First-principles data

r2SCAN meta-GGA gives triclinic SrPa9O20 (P-1) a magnetic moment per atom of 0.23 μB per atom.
r2SCAN meta-GGA predicts that cubic VCoNiZn (F-43m) has a DOS at E_F of 0.26 per eV per atom.
r2SCAN+rVV10 predicts that orthorhombic Tl2PbPaCl8 (Pmmm) has a Pa-site μ_spin magnitude (incl. SOC) of 0.85 μ_B.
r2SCAN meta-GGA gives orthorhombic Ca3PdZn2 (Pnma) a Pd 4d PDOS per atom integrated over occupied states of 9.7, a Pd 4d-band center vs. E_F (occupied states) of -3.22 eV, a Zn 3d PDOS per atom integrated over occupied states of 10 and a Zn 3d-band center vs. E_F (occupied states) of -7.38 eV.
r2SCAN meta-GGA gives cubic K2CeUO6 (Fm-3m) a highest zero-field quadrupole resonance frequency of the O nuclei of 0.296 MHz.
r2SCAN meta-GGA predicts that orthorhombic Ca3Al2Sn2 (Immm) (remark: metallic, and in good metals electrons carry most of the heat) has a B/G of 1.47, a longitudinal speed of sound of 4.94 km s⁻¹, a v_t of 2.95 km s⁻¹, an average sound speed v_avg of 3.27 km s⁻¹, a Θ_D of 320 K and a minimum lattice contribution to the thermal conductivity of 0.65 W/m·K.
r2SCAN+rVV10 gives monoclinic C14H14N4S2 (P21/c) a hole eff. mass (20° from c) of 15 m₀, a m_h* (∥ b) of 28 m₀ and a valence-band hole effective mass at an angle of 20° to the reciprocal axis a* of 31 m₀.
r2SCAN+U+rVV10 shifted to the HSE06 gap gives RbMnSeCl6 (P1) a RI (long-wavelength limit) of 2.03, an electronic dielectric constant of 4.10, a n at 589 nm of 1.92, a static electronic birefringence of 0.354, a birefringence Δn at 589 nm of 0.656 and an E_onset (direct absorption, α = 1/μm) of 1.38 eV.
r2SCAN meta-GGA predicts that Hg2F5 (P-1) has a magnetic moment per atom of 0.00 μB per atom.
r2SCAN meta-GGA gives monoclinic Ca2Ir3Si5 (C2/c) a Drude plasma frequency of 2.15 eV, a v_F,rms of 3.83 ×10⁵ m/s, a ρ_0 × λ of 43.5 ×10⁻¹⁶ Ω m², a smallest principal plasma frequency of 1.71 eV, a Drude plasma energy (maximum over directions) of 2.44 eV and a product of resistivity and electron mean free path along the most favourable axis of 33.9 ×10⁻¹⁶ Ω m².
r2SCAN meta-GGA gives monoclinic RbNiMnS3 (P21/m) a mean Bader basin volume V_Bader of Rb of 26.7 Å³, a mean Bader basin volume V_Bader of Ni of 11.6 Å³, a mean Bader basin volume V_Bader of Mn of 10.6 Å³ and a mean Bader basin volume V_Bader of S of 27.7 Å³.
r2SCAN+rVV10 gives monoclinic ScSnTe3 (P21/m) a mean Bader basin volume V_Bader of Sc of 12.0 Å³, a mean Bader basin volume V_Bader of Sn of 23.1 Å³ and a mean Bader basin volume V_Bader of Te of 40.8 Å³.